Calculated properties

| Crystal | Case | Functional | Remark | Photon energy at which the O K-edge absorption cross section first reaches 0.25 Mb [eV] | Centre of gravity of the oxygen K-edge X-ray absorption spectrum over 528–548 eV [eV] | Photon energy of the 1st of 3 absorption maxima at the oxygen K edge [eV] | Position of the 2nd of 3 oxygen K-edge absorption peaks [eV] | Oxygen K-edge NEXAFS peak position (3rd peak out of 3) [eV] |
|---|---|---|---|---|---|---|---|---|
| amorphous indium gallium zinc oxide with an atomic ratio of In:Ga:Zn = 1:2:1 | O atom (neighbours Ga at 1.81 Å (which has 4 O), Ga at 1.85 Å (4 O), Zn at 1.98 Å (4 O)), quenched sample #5, defects: none, rearranged to lower energy, broadening: 1 eV, energy calibration: measured ZnO peak | LAK with a full core hole on r2SCAN geometries | such values missed their lab check; a learned potential made the glass | 532.39 | 539.00 | 534.9 | 537.4 | 543.6 |